Crystal; Symmetry; System; Method; Remark; Result
TlGa2P3; I-4m2; -; GGA-PBE; -; "elastic constant C13 46.41 GPa; elastic constant C33 102.6 GPa; elastic constant C44 50.03 GPa; Poisson's ratio (Hill average) 0.247; longitudinal speed of sound in a polycrystal 4.744 km/s; transverse speed of sound in a polycrystal 2.751 km/s"
Mn₂PtGa; Pmmm; -2% [010] uniaxial strain; MACE-MPA-0 (machine-learned potential); -; "energy relative to the unstrained cell 1.222 meV/atom; uniaxial stress, positive in tension -1.167 GPa"
VPtS₂Se₂; C2/m; -; HSEsol; -; magnetic moment 0.21 μB/atom
NbCrAlC; P6₃mc; -; PET-OMat-S (machine-learned potential); -; lowest optical phonon at the zone centre (negative if imaginary) 85.90 cm⁻¹
Ti₃PtSi₄; Pm; -; PET-OMAD-S (machine-learned potential); without LO-TO splitting; highest zone-center phonon 457 cm-1
CdMnS₂; Cm; -; GGA-PBEsol; -; "lattice constant a 6.952 Å; lattice constant b 12.05 Å; lattice constant c 6.545 Å; density 4.206 g/cm³; mean distance to the nearest neighbour 2.418 Å; β of the conventional cell 90.03 °"
perovskite CsCdF₃; -; -; GW (G0W0 from PBE); -; calculated smallest direct gap 7.389 eV
Cs2AuF4; I4/mmm; -; GGA-PBE; -; calculated band gap 0.00 eV